Simulation summary

Calculations on Ni-for-Mo substitution at the CSL interface of tetragonal MoSi$_{2}$(110) and TiN(111) (Ti-terminated) (substitutional at the Mo site under greatest compression, 0.71 nm² per solute, 4:9 supercell matching, rotation 0.1°, in-plane strain in TiN of 0.9% and 0.6%) with r2SCAN (remark: not checked against measurements; an idealized interface, with no sites tried inside the TiN) yield a segregation energy from a substitutional site in bulk MoSi2 (negative if bound) of -0.07 eV.
Calculations on Ti substitutional for Si at the C11b MoSi$_{2}$ (211) twin boundary (substitutional at the most open Si site, one solute per 0.85 nm²) with r2SCAN (remark: not checked against measurements) yield a segregation energy from a substitutional site in bulk MoSi2 (negative if bound) of -2.22 eV.
With r2SCAN, we obtain for Ti substituting for Si at the coincidence interface of tetragonal MoSi2(110) with β-Si3N4(0001) (one solute atom per 0.53 nm², matched at 3:1 surface cells, rotated by 29.9°, Si3N4 strained by 3.1% and 2.8%) (remark: not checked against measurements; an idealized interface, with no sites tried inside the Si3N4) a segregation energy from a substitutional site in bulk MoSi2 (negative if bound) (most stable site) of -1.79 eV.
With RPBE, we obtain for Si substituting for Mo at the coincidence interface of tetragonal MoSi2(110) with Ta-terminated WC-type TaN(0001) (one antisite atom per 0.71 nm², matched at 4:9 surface cells, rotated by 0.1°, TaN strained by 2.8% and 2.5%) (remark: not checked against measurements; an idealized interface, with no sites tried inside the TaN) a segregation energy from a substitutional site in bulk MoSi2 (negative if bound) (most stable site) of -3.40 eV.
With r2SCAN, we obtain for C substituting for Si at the coincidence interface of tetragonal MoSi2(110) with Ru(0001) (substituting on the most compressed Si site, one solute atom per 1.24 nm², matched at 7:19 surface cells, rotated by 4.2°, Ru strained by 1.6% and 1.3%) (remark: not checked against measurements; an idealized interface, with no sites tried inside the Ru) a segregation energy from a substitutional site in bulk MoSi2 (negative if bound) of -0.51 eV.
With r²SCAN+rVV10, we obtain for Al substituting for Si at the coincidence interface of tetragonal MoSi2(110) with two sheets of graphene (substituting on the most open Si site, one solute atom per 0.71 nm², matched at 4:13 surface cells, rotated by 13.9°, graphene strained by 2.1% and 1.8%) (remark: not checked against measurements; an idealized interface, with no sites tried inside the graphene) a segregation energy from a substitutional site in bulk MoSi2 (negative if bound) of -0.27 eV.
With r2SCAN, we obtain for S-on-Si substitution at the tetragonal-MoSi$_{2}$(110)/3C-SiC(111) coincidence interface, Si-terminated on the SiC side (substitutional at the Si site under greatest compression, 0.71 nm² per solute, 4:9 supercell matching, rotation 0.1°, in-plane strain in SiC of -2% and -2.3%) (remark: not checked against measurements; an idealized interface, with no sites tried inside the SiC) a segregation energy from a substitutional site in bulk MoSi2 (negative if bound) of -0.90 eV.
Calculations on substitutional S on an Mo site at the coincidence interface between tetragonal MoSi$_{2}$(110) and O-terminated α-quartz SiO$_{2}$(0001) (1 solute per 1.59 nm², 9:7 surface unit cell match, twist angle 19°, SiO$_{2}$ strain 4.4% and 4%) with r2SCAN (remark: not checked against measurements; an idealized interface, with no sites tried inside the SiO2; the partner has distorted) yield a segregation energy from a substitutional site in bulk MoSi2 (negative if bound) (most stable site) of -6.41 eV.